Calculated properties

compound; space group; expt.; theory; formation energy from the elements [eV atom⁻¹]
MgRu; Pm-3m; -; r2SCAN; 0.26
Fe3Mg3O8; Imm2; -; r2SCAN+U; -2.19
Bi4PbTe7; P-3m1; formation enthalpy -223 kJ/mol; optB86b-vdW; -0.25
Ba3HfO6Pb; R-3c; -; r2SCAN; -2.83
ZrTaW; Imma; -; PBE; -0.07
Fe2O3; Cc; Fe2O3 (R-3c): formation enthalpy -824.2 kJ/mol; r2SCAN+U; -1.54
Cs2Cu4ClF11; P21; -; r2SCAN; -2.02
RbNaIn2Te4; P4/mcc; -; r2SCAN+rVV10; -0.81
H5Rb2Rh; P4_2nm; -; r2SCAN; -0.24
CdF8HfNa2; I-4; -; r2SCAN; -3.35
Pb6As2S9; P-3; -; r2SCAN; -0.47
Cl6ScTi2; C2; -; r2SCAN+U+rVV10; -1.98
LiNbO3; R-3c; LiNbO3 (hexagonal, R3c): formation enthalpy -1365.2 kJ/mol, or -2.8299 eV/atom (298 K); PBE; -2.52
Ba2O6TeTl; R-3; -; r2SCAN; -1.98
Cs2LiScI6; Fm-3m; -; r2SCAN; -1.59
tetragonal Br6IrK2; -; -; r2SCAN; -1.10
Li2Mn2OS2; I4/mmm; -; r2SCAN+rVV10; -1.44
Pb2MgTeO6; R3; -; r2SCAN; -1.62
Cs4EuSe6Si2; C2; -; PBE; -1.12
Cl6CrW; P-31m; -; r2SCAN+U; -1.20
H7IrMg2; Fm-3m; -; r2SCAN; -0.22
K2P6Sr; R-3m; -; LAK; -0.62
B2O6ZnZr; P-31c; -; PBE; -2.47
beta-AsLiSe2; -; -; HSE06; -0.61